[CHGNet 0.3.0 (machine-learned potential)] PPbS3, two-dimensional structure, isotropic in-plane strain of +2%: E(ε) − E(0) = 1.753 meV/atom, average in-plane stress (tensile positive) = 0.338 N/m
[DFT (PBEsol)] orthorhombic Nb2P3Ta (Fdd2), biaxial ε_∥ = -0.75%, (001) plane: E(ε) − E(0) = 2.180 meV/atom, direction-averaged in-plane stress σ_ip (positive for tension) = -3.016 GPa
[DFT (PBE)] BaCaTi2O6 (P4/mmm), +2% uniaxial strain along [001], other dimensions held: E(ε) − E(0) = 4.387 meV/atom, uniaxial stress σ (positive in tension) = 5.471 GPa
[PET-OMat-S (machine-learned potential)] rutile GeO2 (P42/mnm), biaxial ε_∥ = +0.75%, (001) plane: E(ε) − E(0) = 1.012 meV/atom, direction-averaged in-plane stress σ_ip (positive for tension) = 2.161 GPa
[bond-order (force field)] monoclinic ordered Cd0.75Zn0.25Te (Cm), biaxial ε_∥ = +1.5%, (001) plane: E(ε) − E(0) = 2.896 meV/atom, direction-averaged in-plane stress σ_ip (positive for tension) = 0.949 GPa
[DFT (PBEsol)] antifluorite Na2Se (Fm-3m), +1% uniaxial strain along [001]: E(ε) − E(0) = 0.279 meV/atom, uniaxial stress σ (positive in tension) = 0.388 GPa
[MACE-MPA-0 (machine-learned potential)] triclinic BLaN2 (P-1), biaxial ε_∥ = +3%, (010) plane: E(ε) − E(0) = 15.09 meV/atom, direction-averaged in-plane stress σ_ip (positive for tension) = 5.823 GPa
[DFT (PBEsol)] ordered Sn0.5Ge0.5Bi2Te4, two-dimensional structure, isotropic in-plane strain of +1.2%: E(ε) − E(0) = 1.877 meV/atom, average in-plane stress (tensile positive) = 1.143 N/m
[MACE-MPA-0+D3(BJ) (machine-learned potential)] monoclinic LuO8ScTa2 (P2), biaxial ε_∥ = -0.75%, (001) plane: E(ε) − E(0) = 1.161 meV/atom, direction-averaged in-plane stress σ_ip (positive for tension) = -2.087 GPa
[DFT (PBE)] hexagonal N3Ta2V (P-6), biaxial ε_∥ = -2.25%, (0001) plane: E(ε) − E(0) = 23.73 meV/atom, direction-averaged in-plane stress σ_ip (positive for tension) = -15.61 GPa
[DFT (PBEsol)] cinnabar-type HgSe (P3121), biaxial ε_∥ = +3%, (10-10) plane: E(ε) − E(0) = 6.472 meV/atom, direction-averaged in-plane stress σ_ip (positive for tension) = 1.250 GPa
[PET-OMat-S (machine-learned potential)] orthorhombic CdO5Sn2 (Cmcm), biaxial ε_∥ = -3%, (001) plane: E(ε) − E(0) = 19.68 meV/atom, direction-averaged in-plane stress σ_ip (positive for tension) = -7.315 GPa